DFT results

| formula | symmetry | system | functional | net spin on all the Al atoms [electrons] | net spin on all the C atoms [electrons] | net spin on all the O atoms [electrons] | net spin on all the Y atoms [electrons] |
|---|---|---|---|---|---|---|---|
| alpha-Al2O3 | R-3c | C on O's site next to Y on Al's site, charge -1, spin 1/2, about C1 symmetry | DD-PBE0 on HSE06 geometries | 0.03 | 0.76 | 0.14 | 0.07 |